First-principles data

With r2SCAN with half a core hole, we obtain for an O atom (neighbours Ga at 1.81 Å (which has 4 O), Ga at 1.85 Å (5 O), Ga at 1.96 Å (3 O); 2.5 Å from the defect) at an O vacancy (charge 0; the missing O was bonded to 2 Ga; nearest metals Ga at 1.4 Å, Ga at 1.6 Å, Ga at 2.7 Å, Ga at 3.6 Å and Ga at 3.6 Å) in Ga₂O₃ (amorphous) (remark: such values missed their lab check; a learned potential made the glass) a defect-induced shift of the same atom's O K-edge onset of -0.24 eV and an O K-edge XAS spectral centroid relative to that of the same atom in the absence of the defect of -0.14 eV.
With r2SCAN with half a core hole, we obtain for an O atom (neighbours Ga at 1.82 Å (which has 4 O), Ga at 1.86 Å (4 O), Zn at 2.02 Å (4 O); 2.41 Å from the defect) at an O vacancy (charge +2; the missing O was bonded to 3 Ga and 1 Zn; nearest metals Ga at 2.1 Å, Zn at 2.3 Å, Ga at 2.4 Å, Ga at 2.4 Å and Ga at 3.1 Å) in a-InGaZnO₄ at a low density of 5.53 g/cm³ (remark: such values missed their lab check; a learned potential made the glass) a defect-induced shift of the same atom's O K-edge onset of 0.02 eV and an O K-edge XAS spectral centroid relative to that of the same atom in the absence of the defect of -0.22 eV.
With LAK with a full core hole on r2SCAN geometries, we obtain for an O atom (neighbours Ga at 1.92 Å (which has 4 O), Ga at 1.93 Å (6 O), In at 2.23 Å (4 O), In at 2.62 Å (7 O); 2.34 Å from the defect) at an O vacancy (charge 0; the missing O was bonded to 2 In and 1 Ga; nearest metals In at 1.5 Å, In at 1.8 Å, Ga at 1.9 Å, Ga at 3.5 Å and In at 3.6 Å) in amorphous In-Ga-O with In:Ga = 2:1 (remark: such values missed their lab check; a learned potential made the glass) a defect-induced shift of the same atom's O K-edge onset of -0.19 eV and an O K-edge XAS spectral centroid relative to that of the same atom in the absence of the defect of -0.33 eV.
Calculations on an O atom (of a hydroxyl; neighbours Ga at 1.88 Å (which has 5 O), Zn at 1.90 Å (4 O); H at 0.989 Å; 0.99 Å from the defect) at interstitial H (charge +1; as a hydroxyl; nearest metals Ga at 2.4 Å, Zn at 2.5 Å, Zn at 2.6 Å, Ga at 2.7 Å and Ga at 3.0 Å) in amorphous Ga-Zn-O with Ga:Zn = 2:1 with r2SCAN with a full core hole (remark: such values missed their lab check; a learned potential made the glass; includes a lasting rearrangement of the glass) yield a defect-induced shift of the same atom's O K-edge onset of 1.43 eV and an O K-edge XAS spectral centroid relative to that of the same atom in the absence of the defect of 1.17 eV.
With r2SCAN with half a core hole, we obtain for an O atom (neighbours Ga at 1.83 Å (which has 4 O), Zn at 2.00 Å (5 O), In at 2.38 Å (6 O), In at 2.38 Å (5 O); 2.33 Å from the defect) at an O vacancy (charge +2; the missing O was bonded to 1 In, 1 Ga and 2 Zn; nearest metals Ga at 2.3 Å, Zn at 2.3 Å, Zn at 2.5 Å, In at 2.6 Å and Zn at 3.1 Å) in amorphous In-Ga-Zn oxide (In:Ga:Zn = 3:2:1) (remark: such values missed their lab check; a learned potential made the glass) a defect-induced shift of the same atom's O K-edge onset of 0.15 eV and an O K-edge XAS spectral centroid relative to that of the same atom in the absence of the defect of -0.31 eV.
Calculations on an O atom (neighbours Zn at 1.92 Å (which has 4 O), Zn at 1.93 Å (4 O), In at 2.06 Å (5 O), Zn at 2.32 Å (4 O); 3.52 Å from the defect) at an O vacancy (charge +2; the missing O was bonded to 2 In and 1 Zn; nearest metals In at 2.4 Å, In at 2.4 Å, Zn at 2.7 Å, Zn at 3.0 Å and Zn at 3.4 Å) in amorphous In-Zn-O with In:Zn = 1:3 with r2SCAN with half a core hole (remark: such values missed their lab check; a learned potential made the glass) yield a defect-induced shift of the same atom's O K-edge onset of -0.13 eV and an O K-edge XAS spectral centroid relative to that of the same atom in the absence of the defect of 0.04 eV.
Calculations on an O atom (neighbours Zn at 1.95 Å (which has 4 O), Zn at 1.97 Å (4 O), In at 2.14 Å (5 O), In at 2.28 Å (4 O); 3.15 Å from the defect) at an O vacancy (charge 0; the missing O was bonded to 3 In and 1 Zn; nearest metals In at 2.0 Å, Zn at 2.4 Å, In at 2.5 Å, In at 2.5 Å and In at 3.0 Å) in amorphous In-Ga-Zn oxide (In:Ga:Zn = 1:3:6) with r2SCAN with half a core hole (remark: such values missed their lab check; a learned potential made the glass; it may ionize in a larger cell) yield a defect-induced shift of the same atom's O K-edge onset of -1.12 eV and an O K-edge XAS spectral centroid relative to that of the same atom in the absence of the defect of -0.13 eV.
Calculations on an O atom (neighbours Ga at 1.92 Å (which has 4 O), Ga at 2.00 Å (5 O), In at 2.32 Å (6 O), In at 2.34 Å (6 O); 2.5 Å from the defect) at an O vacancy (charge +2; the missing O was bonded to 3 In and 1 Ga; nearest metals In at 2.0 Å, In at 2.0 Å, Ga at 2.2 Å, In at 2.6 Å and Ga at 3.7 Å) in amorphous In-Ga-O with In:Ga = 3:1 with LAK with a full core hole on r2SCAN geometries (remark: such values missed their lab check; a learned potential made the glass) yield a defect-induced shift of the same atom's O K-edge onset of -0.01 eV and an O K-edge XAS spectral centroid relative to that of the same atom in the absence of the defect of 0.05 eV.
Calculations on an O atom (neighbours In at 2.17 Å (which has 6 O), In at 2.19 Å (6 O), In at 2.35 Å (6 O), In at 2.40 Å (5 O); 3.86 Å from the defect) at an O vacancy (charge 0; the missing O was bonded to 4 In; nearest metals In at 1.8 Å, In at 2.0 Å, In at 2.4 Å, In at 2.7 Å and In at 3.6 Å) in amorphous 4:1:1 indium-gallium-zinc oxide with LAK with a full core hole on r2SCAN geometries (remark: such values missed their lab check; a learned potential made the glass; it may ionize in a larger cell) yield a defect-induced shift of the same atom's O K-edge onset of 0.03 eV and an O K-edge XAS spectral centroid relative to that of the same atom in the absence of the defect of -0.27 eV.
Calculations on an O atom (neighbours Ga at 1.81 Å (which has 4 O), In at 2.10 Å (6 O), In at 2.27 Å (5 O); 3.37 Å from the defect) at an O vacancy (charge 0; the missing O was bonded to 4 In; nearest metals In at 1.8 Å, In at 1.9 Å, In at 1.9 Å, In at 3.6 Å and In at 3.7 Å) in amorphous 5:1:3 indium-gallium-zinc oxide with LAK with a full core hole on r2SCAN geometries (remark: such values missed their lab check; a learned potential made the glass) yield a defect-induced shift of the same atom's O K-edge onset of 0.00 eV and an O K-edge XAS spectral centroid relative to that of the same atom in the absence of the defect of 0.21 eV.
With r2SCAN with a full core hole, we obtain for an O atom (of a hydroxyl; neighbours In at 2.14 Å (which has 6 O), In at 2.25 Å (6 O), In at 2.30 Å (6 O); H at 0.989 Å; 0.99 Å from the defect) at interstitial H (charge +1; as a hydroxyl; nearest metals In at 2.4 Å, In at 2.6 Å, In at 2.7 Å, In at 2.8 Å and In at 3.1 Å) in amorphous 10:1:1 indium-gallium-zinc oxide (remark: such values missed their lab check; a learned potential made the glass) a defect-induced shift of the same atom's O K-edge onset of 2.25 eV and an O K-edge XAS spectral centroid relative to that of the same atom in the absence of the defect of 1.27 eV.
Calculations on an O atom (neighbours Zn at 2.03 Å (which has 4 O), In at 2.15 Å (5 O), In at 2.28 Å (5 O), In at 2.32 Å (5 O); 2.6 Å from the defect) at an O vacancy (charge +2; the missing O was bonded to 4 In and 1 Zn; nearest metals Zn at 2.2 Å, In at 2.5 Å, In at 2.6 Å, In at 2.7 Å and In at 2.8 Å) in amorphous In-Zn-O with In:Zn = 5:1 with r2SCAN with a full core hole (remark: such values missed their lab check; a learned potential made the glass) yield a defect-induced shift of the same atom's O K-edge onset of -0.16 eV and an O K-edge XAS spectral centroid relative to that of the same atom in the absence of the defect of 0.07 eV.
Calculations on an O atom (neighbours Zn at 2.01 Å (which has 4 O), Zn at 2.03 Å (5 O), In at 2.05 Å (4 O), In at 2.25 Å (4 O); 2.44 Å from the defect) at an O vacancy (charge 0; the missing O was bonded to 4 In; nearest metals In at 1.7 Å, In at 1.8 Å, In at 2.5 Å, Zn at 2.9 Å and In at 2.9 Å) in amorphous In-Zn-O with In:Zn = 1:2 with LAK with a full core hole on r2SCAN geometries (remark: such values missed their lab check; a learned potential made the glass; includes a lasting rearrangement of the glass) yield a defect-induced shift of the same atom's O K-edge onset of -0.42 eV and an O K-edge XAS spectral centroid relative to that of the same atom in the absence of the defect of -0.07 eV.
With r2SCAN with a full core hole, we obtain for an O atom (of a hydroxyl; neighbours Zn at 1.92 Å (which has 4 O), Zn at 2.03 Å (5 O), Zn at 2.15 Å (4 O); H at 0.973 Å; 0.97 Å from the defect) at interstitial H (charge +1; as a hydroxyl; nearest metals Zn at 2.4 Å, Zn at 2.5 Å, Zn at 2.7 Å, Zn at 2.8 Å and Ga at 3.1 Å) in amorphous 3:1:2 indium-gallium-zinc oxide (remark: such values missed their lab check; a learned potential made the glass) a defect-induced shift of the same atom's O K-edge onset of 3.00 eV and an O K-edge XAS spectral centroid relative to that of the same atom in the absence of the defect of 1.09 eV.